Computed values

Formula, Space group, Functional, Density [g/cm³], Energy above competing phases [meV/atom], Cohesive energy [eV/atom], States at Fermi level [per eV per atom]
Lu2RhTl intermetallic, P4/mmm, r²SCAN+rVV10, 12.60, 5, 5.04, 0.51